Computed values

The reaction N-H* + Hf(OtBu)4 → N-Hf(OtBu)3* + tBuOH (Hf(OtBu)4 = tetrakis(tert-butoxo)hafnium) at a full inhibitor layer of acetylacetone (enol) (bound by Hacac + NH2* → C5H7O2* + NH3; 3.4 per nm²) on amorphous Si3N4 with 4.3 NH2 and 4.3 NH per nm² (1.16 nm² cell, gas at 10 Pa) was studied in transition-state theory on r2SCAN+rVV10 (remark: not checked against measurements; crowded by its periodic images; from a constrained structure, not a true saddle; its edge-sharing tetrahedra may be unusually reactive; one patch of a glass that a learned potential made; other bonds change too; the slab has a lower form; with estimated vibrations), where its log10 of the prefactor of the reaction from the adsorbed state in s⁻¹ (250 °C) equals 10.0 and its log10 of the rate constant of the reaction from the adsorbed state in s⁻¹ (250 °C) equals -65.5.